Simulation summary

NbSnTe3Se [Pm] was studied in hybrid DFT (HSE06), where its density of states within about 0.4 eV of the Fermi energy equals 0.289 states/eV per atom.

Within DFT (r2SCAN), the (1 0 1) surface of Al5Co4Rh [#123] (11.2 Å film) is found to have a total magnetic moment per atom of 0.3 Bohr magnetons per atom.

Within TM, the (1 0 0) surface of Mo2WTa [#71] (11.1 Å film) is found to have a WF of 4.2 eV.

The (0 0 1) surface of TiMnF6 [#225] (15.8 Å film) was studied in DFT (r2SCAN), where its total magnetic moment per atom equals 0.6 Bohr magnetons per atom.

Ta4Hf2SiGe3 [#38] was studied in DFT (r2SCAN), where its compression modulus equals 188 GPa.

Within PET-OMAD-S (machine-learned potential), the (11-20) surface of BiKSeTe [#160] (10.9 Å film) is found to have a surface formation energy of 0.4 J m-2.

Within DFT (LDA), the (10-10) surface of Zn2PtY3 [#164] (8.5 Å film) is found to have a calculated energy gap of 0.0 eV.

Neutral V(Ti) (next to 6 N) in GaTi3CN [#164] (48-atom cell) was studied in DFT (LDA), where its density of states within about 0.4 eV of the Fermi energy equals 0.370 states/eV per atom.

Within DFT-PBEsol, GaAl2Ir2La2 [#12] is found to have a formation energy of -0.7 eV atom⁻¹.

A 2D sheet of InSbS2Se [#11] (2 layers) was studied in HSE06+D3, where its electron affinity equals 4.1 eV.

Pt(Zn) in ilmenite-type ZnSiO3 [#148] (7.14% Pt) was studied in MVS, where its net spin magnetisation per cell equals 2.033 μ_B and its highest spin magnetic moment among all atomic sites equals 1.518 μ_B.

Within MACE-MPA-0 (machine-learned potential), Pt2LaSrP2 [#164] is found to have a V/N of 22 A^3/atom.

Neutral V(Si) in MnZnSiO5 [#2] (32-atom cell, from the pure elements) was studied in hybrid DFT (HSE06) (remark: not the ground state; doubtful: it includes the strain energy of another functional's geometry), where its E_f equals 14.6 eV.

Within r2SCAN+D3(BJ)-ATM, a neutral I vacancy in ZrCl2I2 [P2/c] (30-atom cell, from the pure elements) (remark: doubtful: it includes the strain energy of another functional's geometry) is found to have an E_f of 2.4 eV.

Within DFT-PBEsol, the (1 0 0) surface of Fe2Y3B2N3 [#139] (5.1 Å film) is found to have a calculated energy gap of 0.0 eV.

Nb(Al) (next to 1 N) in Al6C3N2 [#166] (1 in 24) was studied in DFT-PBEsol (remark: doubtful), where its energy of substitution equals 1.8 eV.